Compound; Symmetry; Method; Result
Pb2 Se3; #166; hybrid DFT (HSE06); DOS within ~0.2 eV of E_F 0.493 states/eV per atom
ReMn2Ga; Fm-3m; r2SCAN+rVV10; mean atomic volume 12 A^3/atom